compound; space group; method; result; measured
GeHg2O4; Fddd; r²SCAN+rVV10; "density 8.90 g/cm³; energy above competing phases 18 meV/atom; cohesive energy 3.47 eV/atom"; -
AgBrTe4Zn4; R3m; r²SCAN+rVV10; "density 5.61 g/cm³; energy above competing phases 33 meV/atom; cohesive energy 2.64 eV/atom"; -
BiDy2InPd4; P4/mmm; r2SCAN; "density 11.29 g/cm³; energy above competing phases 91 meV/atom; states at Fermi level 0.38 per eV per atom"; -
RaBaTi2O6; R3m; r2SCAN; "density 6.85 g/cm³; energy above competing phases 5 meV/atom; cohesive energy 6.34 eV/atom"; -
BInO2; P63/m; r2SCAN; "density 2.97 g/cm³; energy above competing phases 96 meV/atom; cohesive energy 5.48 eV/atom"; -
ordered CuTe0.5Se0.5; P4mm; r²SCAN+rVV10; "density 6.75 g/cm³; energy above competing phases 18 meV/atom; cohesive energy 3.48 eV/atom; states at Fermi level 0.62 per eV per atom"; -
CSi; Amm2; r²SCAN+rVV10; "density 2.34 g/cm³; energy above competing phases 482 meV/atom; cohesive energy 6.10 eV/atom; states at Fermi level 0.05 per eV per atom"; CSi (phase not stated): density = 3.2 g/cm³ (fibre), cohesive energy = 6.14 eV per atom (heat of vaporization)
CsN2O6Tl; R3m; r2SCAN; "density 4.09 g/cm³; energy above competing phases 17 meV/atom; cohesive energy 3.75 eV/atom"; -
Co2Si2Th; I4/mmm; r2SCAN; "density 8.62 g/cm³; energy above competing phases -103 meV/atom; cohesive energy 5.69 eV/atom; states at Fermi level 0.52 per eV per atom"; -
BaBr2; Pbcm; r²SCAN+rVV10; "density 4.53 g/cm³; energy above competing phases 50 meV/atom; cohesive energy 4.24 eV/atom"; BaBr2 (Pnma): density = 4.8 g/cm³ (298 K), cohesive energy = 275.8 kcal/mol
CaH2Pd; P4/mmm; r2SCAN; "density 5.12 g/cm³; energy above competing phases 12 meV/atom; states at Fermi level 0.24 per eV per atom"; -
AsO6ScSr2; I4/m; PBEsol; density 5.50 g/cm³; -
N3NbTi2; P63/mmc; r2SCAN; "density 6.46 g/cm³; energy above competing phases 2 meV/atom; cohesive energy 6.77 eV/atom; states at Fermi level 0.32 per eV per atom"; -
LuAg2Si2; I4/mmm; r2SCAN; "density 8.30 g/cm³; energy above competing phases 40 meV/atom; cohesive energy 4.20 eV/atom; states at Fermi level 0.18 per eV per atom"; -
Al2Hf6Ru; P-62m; r2SCAN; "density 11.39 g/cm³; energy above competing phases 43 meV/atom; cohesive energy 6.12 eV/atom; states at Fermi level 0.92 per eV per atom"; -
Cs3HfITe3; P63; r²SCAN+rVV10; "density 5.07 g/cm³; energy above competing phases 20 meV/atom; cohesive energy 3.60 eV/atom"; -
ReSSe; P-1; r²SCAN+rVV10; "density 8.34 g/cm³; energy above competing phases -2 meV/atom; cohesive energy 5.16 eV/atom"; -
CuGaI4; Pban; vdW-DF-cx; "density 5.18 g/cm³; energy above competing phases -21 meV/atom"; -
OSn; Iba2; r²SCAN+rVV10; "density 5.65 g/cm³; energy above competing phases 62 meV/atom; cohesive energy 4.51 eV/atom"; OSn (P4/nmm): density = 6.4465 g/cm³ (273 K, specific gravity, calcined at 300 C), cohesive energy = 837.1 kJ/mol (standard enthalpy of atomisation at 298 K)
AgCdS4Ta; I222; r²SCAN+rVV10; "density 5.04 g/cm³; energy above competing phases 105 meV/atom; cohesive energy 4.29 eV/atom"; -
W2CoP3; R-3m; r2SCAN; "density 10.49 g/cm³; cohesive energy 5.42 eV/atom; states at Fermi level 0.436 per eV per atom"; -
Ga2InSe3; C2/m; r²SCAN+rVV10; "density 5.16 g/cm³; energy above competing phases 18 meV/atom; cohesive energy 3.45 eV/atom"; -
F2H2MgRb2; I4/mmm; r2SCAN; "density 3.39 g/cm³; energy above competing phases 21 meV/atom"; -
H2Li2Pd; I4/mmm; HSE06; density 4.14 g/cm³; -